ScPt2Zn (I4/mmm, #139), -2.25% uniaxial strain along [100], other dimensions held | r2SCAN meta-GGA | mean NN distance: 2.729 Å | shortest Zn–neighbor distance in the first coordination shell: 2.726 Å | longest Zn–neighbour distance in the first coordination sphere: 2.869 Å
SnSi3 (Cm), on the lattice of GeSi3 | r2SCAN meta-GGA | mean NN distance: 2.322 Å | Sn-site bond length averaged over the 4 nearest neighbours: 2.481 Å
In4Al2NSbAs4 (Pm, #6), +1.5% uniaxial strain along [100], other dimensions held | r2SCAN meta-GGA | mean NN distance: 2.435 Å | shortest N–neighbor distance in the first coordination shell: 2.185 Å | longest N–neighbour distance in the first coordination sphere: 2.346 Å
digallium pentatelluride (Ga2Te5) (I4/m, #87), +2.4% biaxial strain in the (001) plane, other dimensions held | r2SCAN meta-GGA | mean NN distance: 2.713 Å | shortest Ga–neighbor distance in the first coordination shell: 2.656 Å | longest Ga–neighbour distance in the first coordination sphere: 2.656 Å
TiCu2Sn (I4/mmm, #139), on the lattice of TiPd2Sn | DFT (PBEsol) | mean NN distance: 2.778 Å | Cu-site bond length averaged over the 12 nearest neighbours: 2.854 Å
Ag2Al2STeSe2 (C2, #5), +1% biaxial strain in the (001) plane, other dimensions held | r2SCAN meta-GGA | mean NN distance: 2.432 Å | shortest Ag–neighbor distance in the first coordination shell: 2.570 Å | longest Ag–neighbour distance in the first coordination sphere: 2.800 Å
BiSbAs2 (R3m), +1% uniaxial strain along [1-100], other dimensions held | r2SCAN+D3(BJ) | mean NN distance: 2.746 Å | shortest As–neighbor distance in the first coordination shell: 2.716 Å | longest As–neighbour distance in the first coordination sphere: 2.783 Å
SnGeO4 (Pmmm, #47), +4.5% uniaxial strain along [100], other dimensions held | HSE06 hybrid DFT | mean NN distance: 1.970 Å | shortest Sn–neighbor distance in the first coordination shell: 1.995 Å | longest Sn–neighbour distance in the first coordination sphere: 2.079 Å
Cd2Zn2S3Se (Pm), on the lattice of Mg2Zn2S3Se | r2SCAN meta-GGA | mean NN distance: 2.355 Å | Cd-site bond length averaged over the 4 nearest neighbours: 2.503 Å
In3AlS6 (Cm, #8), on the lattice of In3AlSe6 | r2SCAN+D3(BJ) | mean NN distance: 2.426 Å | mean first-shell distance at the S site: 2.518 Å
Ba2OTe (P4/nmm, #129), +1.5% shear strain between [001] and [100] | r2SCAN meta-GGA | mean NN distance: 2.791 Å | shortest O–neighbor distance in the first coordination shell: 2.445 Å | longest O–neighbour distance in the first coordination sphere: 2.702 Å
RbSbTe2 (R3m, #160), on the lattice of KSbTe2 | r2SCAN meta-GGA | mean NN distance: 3.204 Å | Rb-site bond length averaged over the 6 nearest neighbours: 3.583 Å
Fr4ZnAs2 (R-3m, #166), on the lattice of Fr4ZnP2 | HSE06 hybrid DFT | mean NN distance: 3.086 Å | mean first-shell distance at the As site: 2.297 Å
NbZr2TiN4 (Pmm2, #25), on the lattice of HfZr2TiN4 | r2SCAN meta-GGA | mean NN distance: 2.211 Å | Nb-site bond length averaged over the 6 nearest neighbours: 2.247 Å
Mg2Zn3S3Se2 (R3m, #160), on the lattice of Cd2Zn3S3Se2 | r2SCAN meta-GGA | mean NN distance: 2.432 Å | Mg-site bond length averaged over the 4 nearest neighbours: 2.513 Å
tungsten diphosphide (WP2) (Immm, #71), on the lattice of TaP2 | r2SCAN meta-GGA | mean NN distance: 2.463 Å | W-site bond length averaged over the 8 nearest neighbours: 2.584 Å